DFT results

According to r2SCAN meta-GGA, CaRh3Ge6 in Cmcm has a product of resistivity and electron mean free path along the least favourable axis of 73.5 ×10⁻¹⁶ Ω m². At the r2SCAN meta-GGA level, Y3Pd2Au in #123 shows a product of resistivity and electron mean free path along the least favourable axis of 13.3 ×10⁻¹⁶ Ω m². According to r2SCAN meta-GGA, Mo3Cr3Ga2 in #25 has a product of resistivity and electron mean free path along the least favourable axis of 29.3 ×10⁻¹⁶ Ω m² and a charge-current spin polarization P_j of 10 %. At the r2SCAN meta-GGA level, Mg3Ag3Ga8 in #71 shows a product of resistivity and electron mean free path along the least favourable axis of 24.0 ×10⁻¹⁶ Ω m². At the r2SCAN meta-GGA level, Zr3IrPd in #63 shows a product of resistivity and electron mean free path along the least favourable axis of 17.7 ×10⁻¹⁶ Ω m². According to r2SCAN meta-GGA, NiCu5Ga2 in #55 has a product of resistivity and electron mean free path along the least favourable axis of 9.28 ×10⁻¹⁶ Ω m². According to r2SCAN meta-GGA, Cu2Au2Ga in #15 has a product of resistivity and electron mean free path along the least favourable axis of 13.2 ×10⁻¹⁶ Ω m². At the r2SCAN meta-GGA level, BaCu3Zn9 in C2/m shows a product of resistivity and electron mean free path along the least favourable axis of 14.8 ×10⁻¹⁶ Ω m². At the r2SCAN meta-GGA level, Mg2CrPt9 in P4/mmm shows a product of resistivity and electron mean free path along the least favourable axis of 13.9 ×10⁻¹⁶ Ω m². At the r2SCAN meta-GGA level, LiPa2O5 in #15 shows a product of resistivity and electron mean free path along the least favourable axis of 424 ×10⁻¹⁶ Ω m² and a charge-current spin polarization P_j of 100 %. At the r2SCAN meta-GGA level, La3FeC4 in #12 shows a product of resistivity and electron mean free path along the least favourable axis of 60.8 ×10⁻¹⁶ Ω m². At the r2SCAN meta-GGA level, HoAuIn in #189 shows a product of resistivity and electron mean free path along the least favourable axis of 74.3 ×10⁻¹⁶ Ω m². At the r2SCAN meta-GGA level, Ni4Zn3In in R-3m shows a product of resistivity and electron mean free path along the least favourable axis of 8.27 ×10⁻¹⁶ Ω m². According to r2SCAN meta-GGA, FeCoB in #51 has a product of resistivity and electron mean free path along the least favourable axis of 20.4 ×10⁻¹⁶ Ω m² and a charge-current spin polarization P_j of 40 %. At the r2SCAN meta-GGA level, Sr2CuZn3 in #69 shows a product of resistivity and electron mean free path along the least favourable axis of 17.6 ×10⁻¹⁶ Ω m². At the r2SCAN meta-GGA level, V2FeNi in #123 shows a product of resistivity and electron mean free path along the least favourable axis of 7.78 ×10⁻¹⁶ Ω m² and a charge-current spin polarization P_j of -38 %. At the r2SCAN meta-GGA level, ordered Mg2.5Zn0.5Pd2 in #123 shows a product of resistivity and electron mean free path along the least favourable axis of 15.6 ×10⁻¹⁶ Ω m². At the r2SCAN meta-GGA level, ordered Pd2Sb0.5As0.5 in #36 shows a product of resistivity and electron mean free path along the least favourable axis of 27.8 ×10⁻¹⁶ Ω m². According to r2SCAN meta-GGA, Sc2Cu6Zn in P-3m1 has a product of resistivity and electron mean free path along the least favourable axis of 13.0 ×10⁻¹⁶ Ω m². At the r2SCAN meta-GGA level, Sc2HfCo3 in P-3m1 shows a product of resistivity and electron mean free path along the least favourable axis of 16.2 ×10⁻¹⁶ Ω m² and a charge-current spin polarization P_j of 57 %. At the r2SCAN meta-GGA level, ScTi2Al2 in #127 shows a product of resistivity and electron mean free path along the least favourable axis of 34.6 ×10⁻¹⁶ Ω m². According to r2SCAN meta-GGA, Ag5In2Sn in #139 has a product of resistivity and electron mean free path along the least favourable axis of 13.3 ×10⁻¹⁶ Ω m². According to r2SCAN meta-GGA, Cu12Sb3AsS16 in #38 has a product of resistivity and electron mean free path along the least favourable axis of 210 ×10⁻¹⁶ Ω m². According to r2SCAN meta-GGA, ZrNb5 in #65 has a product of resistivity and electron mean free path along the least favourable axis of 6.54 ×10⁻¹⁶ Ω m². At the r2SCAN+rVV10 level, TaSbS4 in #10 shows a product of resistivity and electron mean free path along the least favourable axis of 302 ×10⁻¹⁶ Ω m². According to r2SCAN meta-GGA, Mg5Pd4In4 in #87 has a product of resistivity and electron mean free path along the least favourable axis of 19.9 ×10⁻¹⁶ Ω m². At the r2SCAN meta-GGA level, Sr2PtCuP2 in #187 shows a product of resistivity and electron mean free path along the least favourable axis of 421 ×10⁻¹⁶ Ω m². At the r2SCAN meta-GGA level, W2NiIr in #47 shows a product of resistivity and electron mean free path along the least favourable axis of 12.0 ×10⁻¹⁶ Ω m². According to r2SCAN meta-GGA, Pd2AsSe3 in #12 has a product of resistivity and electron mean free path along the least favourable axis of 34.7 ×10⁻¹⁶ Ω m². According to r2SCAN meta-GGA, BaPd3Sn2 in P6/mmm has a product of resistivity and electron mean free path along the least favourable axis of 20.1 ×10⁻¹⁶ Ω m². According to r2SCAN meta-GGA, LaMg9Rh2 in #141 has a product of resistivity and electron mean free path along the least favourable axis of 25.4 ×10⁻¹⁶ Ω m². According to r2SCAN meta-GGA, URu2Si2 in #139 has a product of resistivity and electron mean free path along the least favourable axis of 20.7 ×10⁻¹⁶ Ω m² and a charge-current spin polarization P_j of -40 %.